{"formula": "Au3CuNi2Sn2", "sg": "Amm2", "case": "substitutional silver on the copper site, 1 out of 4", "xc": "PBEsol", "average bond length at the dopant site (10 nearest neighbors) [Å]": 2.787, "ΔV/V (per-atom volumes) [%]": -0.457}